At the EAM (force field) level, a rhombohedral Cu3Ni(11-20) slab (R-3m) (6.2 Å thick) shows an E_surf of 2.43 J/m2. At the SOGGA11 level, orthorhombic Ni6PtPd5Fe2Mn2 (Fmmm) (remark: doubtful: it includes the strain energy of another functional's geometry) shows a heat of formation of -0.13 eV per atom.